DFT results

With r²SCAN, we obtain for LaCo5P2 [Immm] an electrons per atom (filled shells, P 3p) of 3.7 and a band centre from the Fermi level (filled shells, P 3p) of -5.22 eV.
Calculations on BaNpCl6 [R-3] with r2SCAN+rVV10 yield an electron mass (in the ab plane) of 34 m_e and an electron mass (along c) of 26 m_e.
With r²SCAN, we obtain for Ti2NbPd [P4/mmm] a states at the Fermi level per eV per atom of its element (Ti 3d) of 0.85, a states at the Fermi level per eV per atom of its element (Nb 4d) of 0.78 and a states at the Fermi level per eV per atom of its element (Pd 4d) of 0.16.
With r²SCAN, we obtain for γ-brass Pt2Zn11 an electrons per atom (filled shells, Pt 5d) of 9.4, a band centre from the Fermi level (filled shells, Pt 5d) of -4.35 eV, an electrons per atom (filled shells, Zn 3d) of 10 and a band centre from the Fermi level (filled shells, Zn 3d) of -8.17 eV.